EtOH adsorbed on hydroxylated α-Al2O3(1-102), with 4.1 terminal OH and 4.1 bridging OH per nm² (adsorbed without dissociation, 0.82/nm²) was studied in ωB97M-V//r2SCAN+rVV10 (remark: not checked against measurements), where its adsorption energy (negative if bound) equals -1.87 eV.